Calculated properties

Compound	Symmetry	System	Functional	Result
Al2Pd4TiHf	P-6m2	(11-20) surface plane, 6.3-Å-thick slab	DFT-PBEsol	electronic density of states near the Fermi level (within about 0.2 eV) 0.945 states/eV per atom
Al3AuRu2	P4/mmm	-	SevenNet-0 (machine-learned potential)	formation enthalpy -0.7 eV/atom
GaZn2Ti3	Cmmm	-	DFT-r2SCAN	volume per atom 15 Å³/atom
Sr2Pt2SbAs3	Amm2	-	DFT-PBEsol	volume per atom 23 Å³/atom